DFT results

[r2SCAN+rVV10] HNMe2 adsorbed on a free monolayer of MoSe2, molecular adsorption, coverage 0.66 nm⁻²: closest nonbonded contact between adsorbate N and surface Se = 3.24 angstrom
[r2SCAN+rVV10] amorphous SiO2 with 4.1 OH per nm², band of the O-H stretch of hydrogen-bonded OH bonded to Si (one mode per cell) at the reacting site after the step O-H* + O-Si(nPr)Cl2* → (O)2Si(nPr)Cl* + HCl (earlier: Si(nPr)Cl3 binds at O-H and loses Cl as HCl), 1.5 nm² cell (remark: one small patch, and a learned potential made the glass; the product may have lower forms): ⟨d⟩ of the stretching bonds = 0.968 angstrom, Cartesian harmonic force constant k coupling the two atoms along their bond = 45.9 eV/Å², dHB(H···O) = 1.85 angstrom
[harmonic transition-state theory on r2SCAN+rVV10//rev-vdW-DF2] the reaction N2H4* → NH2NH* + H* on Ru(10-15) precovered with 1.8 acac per nm², 1.69 nm² cell, acac: acetylacetonate (remark: the same calculation in rev-vdW-DF2 missed its lab check on clean surfaces' barriers; any barrier to entering the layer is left out): log10 of the reactive sticking coefficient at 300 °C, neglecting site blocking by the layer = 0.0
[r²SCAN] Cu₂O (dicopper oxide) [Pn3̄m, cubic], Pd in an interstitial position (Pdᵢ), in the lowest-energy configuration along its migration path (remark: a rival form or path lies close; not checked against measurements): relaxation volume in charge state 0 = 7.1 Å^3
[r²SCAN] MoP (molybdenum phosphide) [P6̄m2, hexagonal], Os incorporated on the P sublattice (Os(P)) (remark: not checked against measurements): heat of solution of osmium (references: bulk Os and bulk P) = 5.04 eV
[LDA] HfO₂ in the polar orthorhombic Pca2_1 structure with Al replacing 3.12% and Sc replacing 3.12% of the cations, charge-balanced by vacancies on 1.56% of the O sites, zero external stress, one Hf₃₀AlScO₆₃ SQS supercell, one domain, index 1 for the long axis and 3 for the polar axis, pointing along P relative to fluorite (remark: not checked against measurements): elastic stiffness coefficient c11 (Voigt notation) = 396 GPa, elastic stiffness coefficient c22 (Voigt notation) = 399 GPa, elastic stiffness coefficient c33 (Voigt notation) = 377 GPa, elastic stiffness coefficient c23 (Voigt notation) = 134 GPa, elastic stiffness coefficient c13 (Voigt notation) = 125 GPa, elastic stiffness coefficient c12 (Voigt notation) = 161 GPa
[r²SCAN] β-gallia [C2/m, monoclinic], Be–H defect pair (Be(Ga)–Hᵢ), ground-state structure at each charge state q (remark: the supercell may bias an open shell's anisotropy; not checked against measurements): lowest diagonal component of the elastic dipole tensor in its principal axes, for charge state +1 and a Fermi level at the valence band edge (positive if it swells the crystal) = -10.4 eV, median eigenvalue of Pij for q = +1 and EF = Ev (positive = lattice expansion) = -6.4 eV, P1 in the +1 charge state for EF = Ev (elastic dipole principal values ordered P1 ≥ P2 ≥ P3, positive for dilatation of the crystal) = -1.2 eV
[r²SCAN] a-InGaZnO (In:Ga:Zn = 1:1:2), O atom (bonded to 2 Ga and 1 Zn; 3.55 Å from the defect) at an O vacancy holding two H (charge +2; as one H on metal and a hydroxyl; the missing O was bonded to 2 In and 2 Zn; nearest metals Zn at 1.9 Å, In at 2.2 Å, In at 2.5 Å, Zn at 2.6 Å and Ga at 3.3 Å) (remark: not checked against measurements; a learned potential made the glass; without the cell's charged background, about 0.2 eV higher per unit of positive charge; with the core hole its sign may differ): O 1s binding energy shift in the initial-state approximation, relative to the O mean in the pristine film = 0.04 eV, initial-state O 1s core-level binding energy shift relative to the same atom in the defect-free structure = 0.14 eV
[RPBE at r2SCAN's lattice] monoclinic hafnium dioxide, Ca–S defect pair (Ca(Hf)–S(O)), charge +4, at a 3-fold site of O, C1 symmetry, local vibrational mode: the highest of 3, mainly a stretch of O-S (remark: its lab check passed, but had no case like this; the structure may be metastable in r2SCAN): wave number within the harmonic approximation = 866 cm-1
[rev-vdW-DF2] the reaction CH2CHC* → CHCHC* + H* on Al-terminated Ni2Al3(10-11) (remark: not checked against measurements): ΔEr (each adsorbed species calculated separately) = 0.02 eV
[LDA] polar orthorhombic (Pca21) Hf0.5Zr0.5O2 with Ho on 6.25% of the cation sites and compensating vacancies on 1.56% of the O sites, stress-free, one quasi-random Hf15Zr15Ho2O63 cell, uniform polarization reversal with oxygen crossing the cation planes, through Pbcm (remark: the same calculation in r2SCAN+rVV10 missed its lab check; real films switch at far lower fields): intrinsic coercive field for forward switching, from the steepest slope of the energy path = 18.2 MV/cm, intrinsic Ec from the steepest slope of the path (backward) = 16.6 MV/cm
[r2SCAN+rVV10] C54-TiSi₂(001), restructured from the clean surface, after adsorbing 7.7 S per nm², reaction H2S(g) → S(surface) + H2(g), 1.57 nm² surface cell (remark: not checked against measurements; a rebuilt layer, which a real surface needn't reach): average reaction energy from zero to this coverage = -1.74 eV
[HSE] a Si dangling bond (backed by three Si) with added Br near the interface of HfO2 on Si(001), 0.6 Å into the Si from interface 1, the upper (001) face of Si against HfO2 (remark: one site in one model; the site was built around H, so may be tight; a lower structure may be missing; not checked against measurements): binding energy with respect to atomic Br (positive = exothermic binding), q = 0 → 0 = 2.18 eV, binding energy referenced to a single Br atom in vacuum (Fermi level midway between the Si VBM and CBM, positive for exothermic binding) = 2.18 eV, binding energy relative to an isolated Br atom with the Fermi level at the Si conduction band minimum (positive = bound) = 1.90 eV
[r2SCAN ΔSCF on r2SCAN+rVV10 geometries] structurally distorted (100)-oriented cubic TaN with a bare surface, O atom (in OS; bonded to S, and to Ta of the surface) of reacted SOCl2 (split into OS (on Ta) and 2 × Cl (on Ta)), adsorbate coverage of 0.65 per nm² (remark: its lab check passed, but had no case like this; the thin slab distorts; the surface is metastable, as it has a lower form; the slab is probably too thin, so it may be 0.4 eV off; other products may be lower): O 1s binding energy (referenced to the Fermi level, calibrated to one measured line) = 530.78 eV
[LDA] perovskite CaTiO₃ with 1 Ga_Ti and 1 Ta_Ti substitutions in 8 formula units, lowest-energy config. found, stress = 0, SG P1, pseudocubic a ≤ b ≤ c (remark: not checked against measurements): length of lattice vector a = 3.769 angstrom, b = 3.785 angstrom, unit-cell edge length c = 3.786 angstrom, volume per f.u. = 53.99 Å^3, mean bridging-anion bond angle between neighbouring octahedra = 152.4 degrees, maximum lattice angle deviation from 90° = 1.3 degrees
[rev-vdW-DF2] bond scission of adsorbed CH₂CHCH₂ that gives CH₂CHCH* and H* on rhodium (100) (remark: not checked against measurements): ΔEr (each adsorbed species calculated separately) = -0.13 eV